Simulation summary

With PBEsol ΔSCF on r2SCAN+rVV10 geometries, we obtain for an N atom (bonded to 2 C and Si, and to Si of the surface) of intact adsorbed SiH2(NEt2)2 on clean NiSi(010) (Pnma setting, b the shortest axis) (coverage 0.44 per nm²) (remark: its lab check passed, but had no case like this; the thin slab distorts; the surface is metastable, as it has a lower form) a N 1s binding energy (referenced to the Fermi level, calibrated to one measured line) of 399.76 eV.
Calculations on Mg on Hf's site next to a vacancy of O in monoclinic HfO2 (P21/c) (on the O site with 3 Hf neighbours at a mean 2.08 Å, net spin 0 μB at charge +2 and 1 μB at charge +1) with HSE06 (remark: one charge is never the lowest (negative U)) yield a (1+/2+) double donor level above the valence band of 1.23 eV and a (1+/2+) double donor level below the conduction band of 4.49 eV.
Calculations on W substituting for Al at the Σ7 (321)[-111] symmetric tilt grain boundary in CsCl-type RuAl (one solute atom per 1.00 nm²) with r²SCAN (remark: not checked against measurements) yield a min E<sub>seg</sub> vs. substitutional solute in bulk RuAl (E<sub>seg</sub> < 0: segregation favored) of 0.19 eV.
Calculations on in-plane Se_S + V_S pair in a suspended 2H-MoS<sub>2</sub> monolayer with dielectric-dependent range-separated hybrid r2SCAN (remark: such values missed their lab check) yield an acceptor ionization energy (1−/0) of 2.05 eV, a (1−/0) acceptor level below the conduction band of 0.71 eV and a Fermi-level position of the 0/-1 charge-state transition, with the vacuum level as zero of -4.61 eV.
Calculations on a Ga atom (bonded to 4 O; to 5 O without the defect; 2.05 Å from the defect) at an O vacancy with one H 2.4 Å away (charge -1; as H on metal; the missing O was bonded to 2 Ga and 1 Zn; the metals nearest to the vacant site are Zn at 1.4 Å, Ga at 1.4 Å, Ga at 2.0 Å, Zn at 3.4 Å and Zn at 3.7 Å) in amorphous InGaZnO<sub>4</sub> generated with a cooling rate of 3 K/ps with LAK on r2SCAN geometries (remark: such values missed their lab check; a learned potential made the glass; it may ionize in a larger cell; metals trap two of the electrons, and in HSE06 such forms are almost never as stable as charge +1) yield a ⁷¹Ga NMR quadrupolar coupling parameter C_Q of -26.7 MHz.
Calculations on the second transition state in the aqueous oxidation of the Si-Ge bond of SiF3-Ge(GeH3)3 (a cluster model of SiGe) by peracetic acid (3 further explicit waters, etchant at 1 mol/L, multistep oxidation; at this point: Si-O forms) with ωB97M-V/SMD//B3LYP-D4 yield a Si–Ge(leaving group) Wiberg bond index of 0.84, an intrinsic atomic orbital partial charge on the central silicon atom of 1.66 e, a q<sub>IAO</sub>(leaving Ge) of -0.23 e and a Si-O Wiberg bond order (forming bond) of 0.10.
With DD-RSH-CAM, we obtain for Ag on Nb's site in ferroelectric LiNbO3 (R3c) (remark: a further charge may be stable) a lowest charge state that is stable of -4 e.
Calculations on solid Ru(C5Me5)(C5H7N2) (C5H7N2 has SMILES Cc1cc(C)[n-]n1) (molecular crystal, space group P212121, 4 formula units per primitive cell) with rev-vdW-DF2 (remark: this method missed its lab check on differences between like compounds; melting and decomposition are ignored; this method overstates metal-organics' vapor pressures, on average over tenfold; this functional's sublimation energies depend on the pseudopotentials) yield a log10(p<sub>vap</sub>/Pa) at 75 °C of -0.3.